Within ωB97M-V//r2SCAN+rVV10, the reaction GeH4(g) + Cl* → H* + GeH3Cl(g) (exchange with a surface group; the two bonds swap partners) at a surface Si atom on chlorine-covered silicon (001)-2×1 surface with its in-plane lattice parameter changed by +1.5% (2.44 nm² cell) (remark: not checked against measurements) is found to have an adsorption energy of the reactant before it reacts (negative values mean binding) of -0.16 eV, a reaction energy from separated reactants to separated products of 0.25 eV, an energy of reaction from isolated reactants to adsorbed products, before any product desorbs of 0.00 eV and a desorption energy of the gaseous product of 0.25 eV.

The etch step (*O)3Si(OH) + COF2(g) → (*O)3SiF + COF(OH)(g) (COF2 replacing OH) on OH-covered amorphous SiO₂ (4.1 nm⁻²) (at a site where one Si atom starts bonded to O at 1.59, O at 1.61, O at 1.64, O at 1.65 Å, 1.45 nm² cell) was studied in RPBE//r2SCAN+rVV10 (remark: not checked against measurements; one patch of a glass that a learned potential made; one site of one small amorphous model; the surface is metastable, as it has a lower form), where its ΔE_ads before reaction (negative if bound) equals -0.04 eV, its reaction energy from the separated reactants to the separated products equals -0.73 eV, its energy of reaction from the isolated reactants to the adsorbed products, without desorption equals -0.73 eV and its product desorption energy equals 0.00 eV.